First-principles data

| Compound | Space group | Theory | Result |
|---|---|---|---|
| Ga₃Rh₄Nb | Pmma | r2SCAN meta-GGA | plasma frequency 3.05 eV; rms Fermi velocity 3.01 ×10⁵ m/s; resistivity times mean free path 18.2 ×10⁻¹⁶ Ω m²; lowest plasma frequency 1.78 eV; highest plasma frequency 3.76 eV; resistivity times mean free path along best axis 12.5 ×10⁻¹⁶ Ω m² |
| La2MgAlTe5 | Cmc21 | r2SCAN+rVV10 | volume 30.4 Å³/atom |
| Mg₂LaCa₃ | Pmc2₁ | r2SCAN meta-GGA | field gradient Vzz (La) 9.31 ×10²¹ V/m²; field gradient's asymmetry (La) 0.19; quadrupole coupling size (La) 46.4 MHz; highest NQR line (La) 9.90 MHz |
| Ga₁₀NiY₃ | Pmmm | r2SCAN meta-GGA | resistivity times mean free path along worst axis 59.7 ×10⁻¹⁶ Ω m² |